Si: silicon with 1 As and 1 B added, and 3 Si removed, structure 573b63
functional: PBEsol
net change in energy since the start: -0.15 eV